La2WO6 in P321, #150 by r2SCAN+U => area-weighted mean surface energy from the Wulff construction 0.81 J m⁻², Wulff area fraction of the main facet family 76 %, equilibrium crystal shape (ECS) flatness 1.06, elongation of the equilibrium crystal habit 1, equilibrium crystal shape (ECS) sphericity Ψ 0.93, 5 nm particle formation energy -3.159 eV/atom
TaNb7O20 in Immm, #71 by r2SCAN meta-GGA => area-weighted mean surface energy from the Wulff construction 0.60 J m⁻², Wulff area fraction of the main facet family 76 %, equilibrium crystal shape (ECS) flatness 1.02, equilibrium crystal shape (ECS) sphericity Ψ 0.80, 5 nm particle formation energy -2.821 eV/atom
TeSe2 in P-3m1, #164 by r2SCAN+rVV10 => area-weighted mean surface energy from the Wulff construction 0.29 J m⁻², Wulff area fraction of the main facet family 40 %, equilibrium crystal shape (ECS) flatness 1.96, elongation of the equilibrium crystal habit 1, equilibrium crystal shape (ECS) sphericity Ψ 0.88, 5 nm particle formation energy 0.067 eV/atom
CsSc12Te15 in P-62m, #189 by r2SCAN+rVV10 => area-weighted mean surface energy from the Wulff construction 0.36 J m⁻², Wulff area fraction of the main facet family 62 %, equilibrium crystal shape (ECS) flatness 3.09, elongation of the equilibrium crystal habit 1, equilibrium crystal shape (ECS) sphericity Ψ 0.73, 5 nm particle formation energy -1.294 eV/atom
KNa2Sc4Cu5Sn5 in P3m1, #156 by r2SCAN+rVV10 => area-weighted mean surface energy from the Wulff construction 0.38 J m⁻², Wulff area fraction of the main facet family 75 %, equilibrium crystal shape (ECS) flatness 5.65, elongation of the equilibrium crystal habit 1, equilibrium crystal shape (ECS) sphericity Ψ 0.58, 5 nm particle formation energy -0.307 eV/atom
CsNaLiSb in P-3m1, #164 by r2SCAN+rVV10 => area-weighted mean surface energy from the Wulff construction 0.17 J m⁻², Wulff area fraction of the main facet family 61 %, equilibrium crystal shape (ECS) flatness 3.21, elongation of the equilibrium crystal habit 1, 5 nm particle formation energy -0.532 eV/atom
tungstia in P6/m, #175 by DFT (PBEsol) => area-weighted mean surface energy from the Wulff construction 0.54 J m⁻², Wulff area fraction of the main facet family 72 %, equilibrium crystal shape (ECS) flatness 1, elongation of the equilibrium crystal habit 1.96, equilibrium crystal shape (ECS) sphericity Ψ 0.87, 5 nm particle formation energy -2.132 eV/atom
Sr8Pd in Fm-3m by r2SCAN+rVV10 => area-weighted mean surface energy from the Wulff construction 0.40 J m⁻², equilibrium crystal shape (ECS) flatness 1, elongation of the equilibrium crystal habit 1, equilibrium crystal shape (ECS) sphericity Ψ 0.92, 5 nm particle formation energy 0.007 eV/atom
WPt4 in I4/m, #87 by r2SCAN meta-GGA => area-weighted mean surface energy from the Wulff construction 2.13 J m⁻², equilibrium crystal shape (ECS) flatness 1, elongation of the equilibrium crystal habit 1.04, equilibrium crystal shape (ECS) sphericity Ψ 0.93, 5 nm particle formation energy -0.014 eV/atom
gallium iron oxide in C2/m, #12 by r2SCAN+U => area-weighted mean surface energy from the Wulff construction 0.92 J m⁻², Wulff area fraction of the main facet family 42 %, equilibrium crystal shape (ECS) flatness 1.5, elongation of the equilibrium crystal habit 1.28, equilibrium crystal shape (ECS) sphericity Ψ 0.83, 5 nm particle formation energy -1.830 eV/atom
KNb2CS2 in P-3m1, #164 by r2SCAN meta-GGA => area-weighted mean surface energy from the Wulff construction 0.57 J m⁻², Wulff area fraction of the main facet family 75 %, equilibrium crystal shape (ECS) flatness 1.18, elongation of the equilibrium crystal habit 1, equilibrium crystal shape (ECS) sphericity Ψ 0.86, 5 nm particle formation energy -1.031 eV/atom
YAgSb2 in P4/nmm, #129 by r2SCAN meta-GGA => area-weighted mean surface energy from the Wulff construction 0.72 J m⁻², Wulff area fraction of the main facet family 40 %, equilibrium crystal shape (ECS) flatness 1.1, elongation of the equilibrium crystal habit 1, equilibrium crystal shape (ECS) sphericity Ψ 0.95, 5 nm particle formation energy -0.564 eV/atom
La2Pd6Ge in Fm-3m by r2SCAN meta-GGA => area-weighted mean surface energy from the Wulff construction 1.20 J m⁻², Wulff area fraction of the main facet family 52 %, equilibrium crystal shape (ECS) flatness 1, elongation of the equilibrium crystal habit 1, equilibrium crystal shape (ECS) sphericity Ψ 0.96, 5 nm particle formation energy -0.647 eV/atom
Ta13W6Tl in P4/nmm, #129 by r2SCAN+rVV10 => area-weighted mean surface energy from the Wulff construction 1.20 J m⁻², Wulff area fraction of the main facet family 73 %, equilibrium crystal shape (ECS) flatness 5.2, elongation of the equilibrium crystal habit 1, equilibrium crystal shape (ECS) sphericity Ψ 0.60, 5 nm particle formation energy 0.244 eV/atom
Cs3Ga2AlTe6 in I4/mcm, #140 by r2SCAN+rVV10 => area-weighted mean surface energy from the Wulff construction 0.29 J m⁻², Wulff area fraction of the main facet family 43 %, equilibrium crystal shape (ECS) flatness 1, elongation of the equilibrium crystal habit 1.31, equilibrium crystal shape (ECS) sphericity Ψ 0.95, 5 nm particle formation energy -0.818 eV/atom
TaSbO4F2 in P-3m1 by r2SCAN meta-GGA => area-weighted mean surface energy from the Wulff construction 0.49 J m⁻², Wulff area fraction of the main facet family 87 %, equilibrium crystal shape (ECS) flatness 1
KHf20HTe8 in Pm by r2SCAN+rVV10 => area-weighted mean surface energy from the Wulff construction 0.45 J m⁻², Wulff area fraction of the main facet family 77 %, equilibrium crystal shape (ECS) flatness 6.37, elongation of the equilibrium crystal habit 1.01, equilibrium crystal shape (ECS) sphericity Ψ 0.55, 5 nm particle formation energy -0.333 eV/atom
LaPaSe2 in R-3m, #166 by r2SCAN meta-GGA => area-weighted mean surface energy from the Wulff construction 0.60 J m⁻², Wulff area fraction of the main facet family 100 %, equilibrium crystal shape (ECS) flatness 1, elongation of the equilibrium crystal habit 1.07, equilibrium crystal shape (ECS) sphericity Ψ 0.81, 5 nm particle formation energy -1.625 eV/atom
orthorhombic NaTaO3 in Pnma by r2SCAN meta-GGA => area-weighted mean surface energy from the Wulff construction 1.25 J m⁻², Wulff area fraction of the main facet family 36 %, equilibrium crystal shape (ECS) flatness 1.02, elongation of the equilibrium crystal habit 1, equilibrium crystal shape (ECS) sphericity Ψ 0.93, 5 nm particle formation energy -2.781 eV/atom
HfSnB in P-3m1, #164 by r2SCAN meta-GGA => area-weighted mean surface energy from the Wulff construction 0.90 J m⁻², Wulff area fraction of the main facet family 60 %, equilibrium crystal shape (ECS) flatness 2.78, elongation of the equilibrium crystal habit 1, equilibrium crystal shape (ECS) sphericity Ψ 0.75, 5 nm particle formation energy -0.414 eV/atom
CsPr5Ru9Ir3Si10Bi2 in Pmm2, #25 by r2SCAN meta-GGA => area-weighted mean surface energy from the Wulff construction 0.64 J m⁻², Wulff area fraction of the main facet family 76 %, equilibrium crystal shape (ECS) flatness 6.08, elongation of the equilibrium crystal habit 1, equilibrium crystal shape (ECS) sphericity Ψ 0.57, 5 nm particle formation energy -0.666 eV/atom
LaNi4 in R-3m, #166 by r2SCAN meta-GGA => area-weighted mean surface energy from the Wulff construction 0.95 J m⁻², Wulff area fraction of the main facet family 59 %, equilibrium crystal shape (ECS) flatness 2.89, elongation of the equilibrium crystal habit 1, 5 nm particle formation energy -0.081 eV/atom
4H-barium ruthenium trioxide by r2SCAN meta-GGA => area-weighted mean surface energy from the Wulff construction 1.07 J m⁻², Wulff area fraction of the main facet family 36 %, equilibrium crystal shape (ECS) flatness 1, elongation of the equilibrium crystal habit 1.23, equilibrium crystal shape (ECS) sphericity Ψ 0.96, 5 nm particle formation energy -1.933 eV/atom
Ba2ZnMoO6 in Fm-3m by r2SCAN meta-GGA => area-weighted mean surface energy from the Wulff construction 0.93 J m⁻², Wulff area fraction of the main facet family 54 %, equilibrium crystal shape (ECS) flatness 1, elongation of the equilibrium crystal habit 1, equilibrium crystal shape (ECS) sphericity Ψ 0.96, 5 nm particle formation energy -2.495 eV/atom